Simulation summary

According to PBEsol on r²SCAN geometries, an Ti atom dissolved interstitially in amorphous HfAl2O5 (Fermi level at mid-gap) (remark: not checked against measurements; a learned potential made the glass) has a most stable charge state of 4 e.

At the r²SCAN+rVV10 level, a gain peak (mostly the O-H stretch of OH bonded to Hf and O) in the infrared difference spectrum (after less before, reacting groups only, field normal to the surface, 20 cm-1 line width) of the step O-HfCl3* + H2O2 → O-HfCl2(OOH)* + HCl (earlier: HfCl4 binds at O-H and loses Cl as HCl) on α-cristobalite SiO2(101) surface with 4.9 single silanol groups per nm² (1.6 nm² cell) (remark: such values missed their lab check in r2SCAN+rVV10; the product may have lower forms) shows a harmonic wavenumber of 3651 cm-1.

According to r²SCAN+rVV10//rev-vdW-DF2, the loss of one N atom from adsorbed N2O to the Rh(111) surface, leaving NO* and N*, at a CH2CHCH2 precoverage of 3.0 per nm² (1.01 nm² cell) (remark: not checked against measurements; the slab's lower magnetic state isn't used) has a reaction energy (each species adsorbed separately) of -1.94 eV.

At the RPBE//r²SCAN+rVV10 level, the reaction O-H* + InMe3 → O-InMe2* + CH4 (first ligand exchange) on Si(111), with one OH on each top Si atom (1.15 nm² cell) (remark: not checked against measurements) shows an adsorption energy before reaction (negative if bound) of 0.14 eV, a reaction energy (from the separated reactants to the separated products) of -0.85 eV, a reaction energy (from the separated reactants to the adsorbed products, before desorption) of -0.78 eV and a desorption energy of the gaseous product of -0.08 eV.

According to r²SCAN with a full core hole, an O atom (neighbours Ga at 1.89 Å (which has 4 O), Zn at 2.00 Å (2 O), Zn at 2.13 Å (4 O), In at 2.21 Å (5 O); 2.5 Å from the defect) at an O vacancy (charge 0; the missing O was bonded to 2 In and 1 Zn; nearest metals Zn at 1.6 Å, In at 1.9 Å, In at 2.5 Å, Ga at 3.0 Å and Ga at 3.5 Å) in low-density non-crystalline InGaZnO4 (mass density 4.75 g/cm³) (1 eV broadening, energy scale calibrated to ZnO's measured peak) (remark: not checked against measurements; a learned potential made the glass) has a peak cross-section of the O K-edge absorption (1st of 3 peaks) of 0.78 Mb, a peak cross-section of the O K-edge absorption (2nd of 3 peaks) of 1.13 Mb and a peak cross-section of the O K-edge absorption (3rd of 3 peaks) of 0.39 Mb.

According to DD-PBE0 on HSE06 geometries, C on N's site next to Si on B's site in BN [F-43m] (charge +1, spin 1/2, about C3v symmetry, nucleus: C with 3 B at 1.56 to 1.57 Å and 1 Si at 1.74 Å, part of the defect and with the most spin) (remark: probably depends on the cell's size) has an isotropic ¹³C hyperfine coupling a of 68.4 MHz, an axial ¹³C hyperfine coupling b (A∥ = a + 2b) of 27.7 MHz and a net spin on the atom (in its Voronoi cell) of 0.251 electrons.

At the rev-vdW-DF2 level, the band of the Ga-N stretch of NH bonded to Ga and Hf (mixed with the Ga-N stretch of NH2 bonded to Ga and Hf; one mode per cell) at the reacting site after the step N-H* + HfCl4 → N-HfCl3* + HCl on (10-10) surface of GaN with one NH2 group bonded to each outermost gallium and one hydrogen atom to each outermost nitrogen (1.0 nm² cell) (remark: the product may have lower forms) shows a mean length of the stretching bonds of 1.901 Å.

According to LAK ΔSCF on r²SCAN geometries, a Si atom (bonded to 3 O at 1.65 to 1.67 Å and 1 N at 1.65 Å; bonded to the added N; 5.4 Å into the amorphous SiO2 from the electrode's outer plane) at N on O's site (4.4 Å into the amorphous SiO2 from the electrode's outer plane) in a stack of Ru(0001)/a-SiO2/Ru(0001) stack with 1.1 extra O atoms per nm² (remark: atoms' shifts narrowly missed their lab check; one small model of the interface; the shift's zero is unsure by a few tenths of an eV; the frozen core made Si's shifts 12% too large in test molecules) has a core-level Si 2p binding-energy shift (relative to the mean line 3 to 5.5 Å from the metal in the amorphous SiO2 without the defect) of -2.48 eV.

At the DFT (r2SCAN) level, Mg diffusing by the vacancy mechanism in MoC [P-6m2, No. 187] (on Mo's site, paired with a vacancy of Mo) (remark: this method missed its lab check) shows an activation energy of diffusion at a fixed vacancy concentration of 2.40 eV.

At the RPBE//r²SCAN+rVV10 level, the reaction Ni* + F* + Si(CH3)3(OCH3)(g) → Ni(OCH3)* + SiF(CH3)3(g) at a top Ni atom (originally bonded to 5 F) on (110) NiF2 (1.20 nm² cell) (remark: not checked against measurements) shows a reaction energy of the ligand's uptake of -0.41 eV.

At the hybrid DFT (HSE06) level, N replacing As (N(As)) in ordered AlSb0.125As0.875 [F-43m, No. 216] (an ordered alloy, on the 24g site with 4 Al neighbours at a mean 2.47 Å) shows a distance from the N atom to its nearest neighbour, Al (charge 0) of 2.02 Å and a displacement of the N atom from the lattice site (charge 0) of 0.01 Å.

At the DFT (r2SCAN) level, V_O–H complex near the a-Al2O3/a-SiO2 interface (1.7 Å into the amorphous SiO2 from interface 1) (remark: one site in one model; not checked against measurements) shows a binding energy (positive if bound) relative to interstitial H 4.3 Å into the amorphous SiO2 (Fermi level at mid-gap of amorphous Al2O3) of 1.61 eV and a binding energy (positive if bound) relative to interstitial H 4.3 Å into the amorphous SiO2 (Fermi level at the CBM of amorphous Al2O3) of -0.06 eV.

According to rev-vdW-DF2, an ordered monolayer of the sulfonic acid C6H6O3S (R-SO3H → RSO3* + H*, R = phenyl, H* on a surface anion) on bare wurtzite ZnO(10-10) (2.39 molecules per nm², 2 per cell) (remark: this kind of calculation missed its lab check) has a monolayer thickness (from the uncoated surface's top atom to the molecules', not counting H) of 5.2 Å.

According to hybrid DFT (HSE06), C on Si's site next to Mg on Si's site in 4H-SiC [P63mc] (4H polytype, charge +1, spin 3/2, on the hexagonal site of Si and the quasi-cubic site of Si, about Cs symmetry, nucleus: Si with 4 C at 1.85 to 1.88 Å, 1.85 Å from the atom with the most spin, mean of 2 alike) has a net spin on the atom (in its Voronoi cell) of 0.019 electrons, a net s spin on the atom (in its PAW sphere) of -0.006 electrons, a net p spin on the atom (in its PAW sphere) of -0.010 electrons and a net d spin on the atom (in its PAW sphere) of 0.021 electrons.

According to LC-ωPBE-D3(BJ)/SMD//B3LYP-D4, the aqueous cleavage of the Ge-Si bond of GeH-Si at a corner of a ten-atom cage cut from silicon and capped with H, as on a (111) face, with Si elsewhere (a cluster model of SiGe) by OH⁻ (3 further explicit waters, etchant at 1 mol/L, direct path with no adduct) (remark: this method missed its lab check; the change with temperature is unreliable; ωB97M-V's barriers for Ge and SiGe are far above those from measured etch rates) has a log10 of the Eyring rate per bond in s⁻¹ (80 °C, 1 mol/L of etchant) of -10.0.

At the binary-encounter-Bethe (BEB) theory on G0W0 levels//ωB97X-D3(BJ) level, gaseous Mo(NtBu)2Cl2 (name: bis(tert-butylimido)dichloromolybdenum) (remark: not checked against measurements) shows a peak total electron-impact ionization cross section of 39.1 Å² and an electron energy at the peak of the ionization cross section of 72 eV.

At the DFT (r2SCAN) level, La diffusing by the vacancy mechanism in NiAl [Pm-3m, No. 221] (on Al's site, paired with a vacancy of Al) shows a Bader charge of La (at the transition state) of 0.97 e, a magnetic moment of La (at the transition state) of 0 μB, a relaxation volume (at the transition state) of 19.1 Å³, a shortest La-Ni distance (at the transition state) of 2.54 Å and a shortest La-Al distance (at the transition state) of 2.98 Å.

According to TASK, an interstitial O defect in the near-interface region of an amorphous Al2O3/monolayer MoS2 stack (0.4 Å into the monolayer MoS2 from interface 1, bonded to 1 S at charge 0, bonded to 2 Al + 1 H at charge -2) (remark: one site in one model; a metastable level in HSE06; the defect moves or rebonds away from this site; its depth differs with its charge; the same calculation in HSE06 missed its lab check) has a transition level above valence band of monolayer MoS2 (-1/-2) of 1.41 eV.

According to DD-r²SCAN, Mo replacing Ga (Mo(Ga)) in β-Ga2O3 (on the Ga site with 6 O neighbours at a mean 2.00 Å, net spin 0 μB at charge +3 and 1 μB at charge +2, in a metastable form at charge +3) (remark: such values missed their lab check) has an emission width at 0 K (electron capture at charge +3) of 0.54 eV.

At the r²SCAN with HSE06 band edges level, an interstitial Ag atom (Ag(i)) in luzonite-type Ga0.75Al0.25As (an ordered alloy, with the pure elements as reservoirs) (remark: a lower state may be missing; not checked against measurements) shows a formation energy with Fermi level in mid gap of 2.14 eV and a most stable charge with Fermi level in mid gap of 1 e.

According to G0W0@ωB97X-D3(BJ)//ωB97X-D3(BJ), gaseous Zn(OH)(acac) (name: (acetylacetonato)(hydroxo)zinc) (remark: not checked against measurements) has a binding energy of occupied level 8 (counted from the highest, with levels of like energy grouped) of 13.8 eV, a binding energy of occupied level 9 (counted from the highest, with levels of like energy grouped) of 14.1 eV, a binding energy of occupied level 10 (counted from the highest, with levels of like energy grouped) of 14.6 eV, a binding energy of occupied level 11 (counted from the highest, with levels of like energy grouped) of 14.7 eV, a binding energy of occupied level 12 (counted from the highest, with levels of like energy grouped) of 15.2 eV and a binding energy of occupied level 13 (counted from the highest, with levels of like energy grouped) of 15.6 eV.

According to LAK on r²SCAN geometries, an O atom (bonded to 1 In, 1 Ga and 1 Zn; 3.41 Å from the defect) at interstitial H (charge -1; as a hydroxyl; nearest metals Zn at 2.4 Å, Ga at 2.5 Å, In at 2.6 Å, Zn at 2.7 Å and Zn at 2.7 Å) in amorphous In-Ga-Zn oxide (In:Ga:Zn = 1:4:1) (remark: such values missed their lab check; a learned potential made the glass; it may ionize in a larger cell; metals trap two of the electrons, and in HSE06 such forms are almost never as stable as charge +1) has a quadrupole coupling C_Q of ¹⁷O of 4.42 MHz.

At the DFT (PBEsol) level, Nb on Au's site at the 1/2⟨110⟩ 60° dislocation in Au [Fm-3m] (Burgers vector 1/2⟨110⟩, line along ⟨110⟩, glide plane (111), one defect per 8.7 Å of line) shows a distance of its best site from the core's centre of 1.3 Å.

At the HISS level, H interstitial close to the Si(001)/HfO2 interface (0.8 Å into the amorphous HfO2 from interface 2, the lower (001) face of Si against HfO2, bonded to 1 O at charge +1, bonded to 2 Hf at charge -1) (remark: one site in one model; its depth differs with its charge; the same calculation in HSE06 missed its lab check) shows a transition level above valence band of Si (+1/-1) of 1.06 eV.

According to hybrid DFT (HSE06), Al replacing Si neighboring Al replacing Si (Al(Si)–Al(Si)) in HfSiO4 [I4_1/amd, No. 141] (charge -1, spin 1/2, about Cs symmetry, nucleus: Al with 4 O at 1.70 to 1.81 Å, part of the defect, 1.81 Å from the atom with the most spin) (remark: this charge is never the stable one; the isotropic part lacks core polarization) has an isotropic ²⁷Al hyperfine coupling a of -21.3 MHz and an axial ²⁷Al hyperfine coupling b (A∥ = a + 2b) of 1.40 MHz.

At the DFT (r2SCAN) level, Si on Hf's site near the interface of Hf0.5Zr0.5O2/SiO2 on Si(001) (0.8 Å into the amorphous SiO2 from interface 2, the first interface of SiO2 with Hf0.5Zr0.5O2, at a site bonded to 5 O, Fermi level at the VBM of Si, against Si and hcp Hf) (remark: one site in one model; includes a wider rearrangement of the stack; not converged with the cell's size; not checked against measurements) shows a formation energy (charge 0) of 2.59 eV.

At the RPBE//rev-vdW-DF2 level, Cu(P(CH3)3)(acac) adsorbed on Al-terminated θ-CuAl2(001) precovered with 21.9 Cu per nm² (1.83 nm² cell, acac: acetylacetonate) (remark: the same calculation in rev-vdW-DF2 missed its lab check on clean surfaces; the surface itself rearranges; a bond is so stretched that an adsorbate may be little more than its pieces; the layer rearranges into a lower form than its reference; an adsorbed state may be short-lived; it may split as it lands; the layer is metastable; the clean surface was searched harder than the layer) shows a change in adsorption energy from the clean surface (positive if weaker) of 1.23 eV.

According to hybrid DFT (HSE06), an interstitial Au atom (Au(i)) in YAG (Y3Al5O12) [Ia-3d, No. 230] (with the pure elements as reservoirs) (remark: a lower state may be missing; not checked against measurements) has a formation energy with Fermi level in mid gap of 6.44 eV, a most stable charge with Fermi level in mid gap of 1 e, a formation energy with Fermi level at valence band top (charge +3) of -0.05 eV, a formation energy with Fermi level at valence band top (charge +1) of 3.29 eV and a formation energy with Fermi level at valence band top (charge -1) of 12.41 eV.

At the hybrid DFT (HSE06) level, an O vacancy defect (Vac(O)) in rutile SnO2 (net spin 0 μB at charge +2 and 1 μB at charge +1) shows a transition level above valence band (+2/+1) of 2.42 eV and a transition level below conduction band (+2/+1) of 0.44 eV.

At the LAK on r²SCAN geometries level, a Ga atom (bonded to 4 O at 1.82 to 1.88 Å) (the 2nd highest in coupling of 4 such) in a-Ga-Zn-O (cation ratio Ga:Zn = 2:1) (defect-free, quenched sample 3) (remark: such values missed their lab check; a learned potential made the glass; the sign means little, as η is near 1) shows a quadrupole coupling C_Q of ⁷¹Ga of -13.1 MHz.

According to PBEsol on HSE06 geometries, Co on La's site in hexagonal La2O3 [P-3m1] (charge +1, spin 5/2, about C3v symmetry, nucleus: O with 1 Co at 1.79 Å and 3 La at 2.62 to 2.70 Å, 1.79 Å from the atom with the most spin, mean of 3 alike) has an isotropic ¹⁷O hyperfine coupling a of -9.50 MHz, an axial ¹⁷O hyperfine coupling b (A∥ = a + 2b) of 1.66 MHz, a quadrupole coupling eQVzz/h of ¹⁷O of 1.90 MHz and a net spin on the atom (in its Voronoi cell) of 0.467 electrons.

At the ωB97M-V//ωB97X-D3(BJ) level, the gas-phase abstraction reaction of Zn(C2H5)2 with CH3 to give Zn(C2H4)(C2H5) and CH4 (remark: this method missed its lab check on activation energies) shows an activation enthalpy at 298 K (from separated reactants, doublet path) of 42.6 kJ/mol.